Simulation summary

WMoSe4 (P-3m1, #164) was studied in r²SCAN+rVV10, where its energy above hull equals 1 meV/atom, its cohesive energy equals 4.89 eV/atom, its density equals 7.98 g/cm³ and its formation energy with spin-orbit coupling equals -0.671 eV/atom.
NiCr15O24 (R3, #146) was studied in r²SCAN+U, where its nearest neighbours (Cr–O) equals 1.93 Å and its nearest neighbours (Ni–O) equals 1.99 Å.
LiFePO4 (Cmcm) was studied in r²SCAN+U, where its elastic constant (C44) equals 68.3 GPa, its elastic constant (C55) equals 50.1 GPa and its elastic constant (C66) equals 45.9 GPa.
HoNiSb2 (P4/nmm, #129) was studied in DFT (r2SCAN), where its states at Fermi level with spin-orbit coupling equals 0.54 per eV per atom.
KTi3Si2O(PO4)6 (P-31c, #163) was studied in r²SCAN+U, where its hydrostatic bulk modulus equals 51.1 GPa.
Within DFT (r2SCAN), Sc4MgAgAl2 (R-3m, #166) is found to have a plasma frequency of 2.81 eV, a rms Fermi velocity of 2.84 ×10⁵ m/s and a resistivity times mean free path of 19.2 ×10⁻¹⁶ Ω m².
Ti2RhAuAl2 (P-6m2, #187) was studied in DFT (r2SCAN), where its shear modulus equals 55.3 GPa, its Young's modulus equals 148 GPa, its Poisson ratio equals 0.34, its density equals 7.99 g/cm³, its hydrostatic bulk modulus equals 146 GPa and its universal anisotropy index equals 0.70.
Within DFT (r2SCAN), Sr2PdAu (P21/m, #11) is found to have a resistivity times mean free path along worst axis of 37.0 ×10⁻¹⁶ Ω m².